First-principles data

- LaYPt10 (Pmmm): r²SCAN ħω_p (intraband, unscreened) 4.92 eV, unscreened plasma energy (minimum over polarisation directions) 4.25 eV, lowest plasmon excitation energy 22.15 eV, Q_LSP (−ε′/ε″) at 633 nm 0.30, solar absorptance at zero transmittance 34 %, T_vis of a 10 nm film 20 %
- Ca₂Pd₃In (R3̄m): r²SCAN ħω_p (intraband, unscreened) 4.48 eV, unscreened plasma energy (minimum over polarisation directions) 3.91 eV, lowest plasmon excitation energy 8.56 eV, Q_LSP (−ε′/ε″) at 633 nm 0.92, solar absorptance at zero transmittance 35 %, T_vis of a 10 nm film 39 %
- ScAg2Zn10 (Fmmm): r²SCAN ħω_p (intraband, unscreened) 5.82 eV, unscreened plasma energy (minimum over polarisation directions) 5.50 eV, lowest plasmon excitation energy 11.19 eV, Q_LSP (−ε′/ε″) at 633 nm 0.36, solar absorptance at zero transmittance 30 %, T_vis of a 10 nm film 21 %
- Nb₂WMo₆ (C2/m): r²SCAN ħω_p (intraband, unscreened) 7.39 eV, unscreened plasma energy (minimum over polarisation directions) 7.30 eV, lowest plasmon excitation energy 11.02 eV, Q_LSP (−ε′/ε″) at 633 nm 0.07, solar absorptance at zero transmittance 33 %, T_vis of a 10 nm film 15 %
- IrPdSn₂ (Pmc2₁): r²SCAN ħω_p (intraband, unscreened) 4.22 eV, unscreened plasma energy (minimum over polarisation directions) 3.27 eV, lowest plasmon excitation energy 15.54 eV, Q_LSP (−ε′/ε″) at 633 nm 0.17, solar absorptance at zero transmittance 42 %, T_vis of a 10 nm film 29 %
- Zn₄Ga₄Al₃ (P1̄): r²SCAN ħω_p (intraband, unscreened) 8.76 eV, unscreened plasma energy (minimum over polarisation directions) 7.59 eV, lowest plasmon excitation energy 13.96 eV, Q_LSP (−ε′/ε″) at 633 nm 0.99, solar absorptance at zero transmittance 15 %, T_vis of a 10 nm film 8 %
- Rb₂TaPo₃O₁₂ (R3̄m): r²SCAN ħω_p (intraband, unscreened) 1.60 eV, unscreened plasma energy (minimum over polarisation directions) 1.52 eV, lowest plasmon excitation energy 21.53 eV, interband transition threshold 0.58 eV, solar absorptance at zero transmittance 83 %, T_vis of a 10 nm film 77 %
- Ti₃Ru₂Pt (P4/mmm): r²SCAN ħω_p (intraband, unscreened) 4.06 eV, unscreened plasma energy (minimum over polarisation directions) 2.96 eV, lowest plasmon excitation energy 11.20 eV, solar absorptance at zero transmittance 44 %, T_vis of a 10 nm film 18 %, spectral width of the indefinite-permittivity range 0.00 eV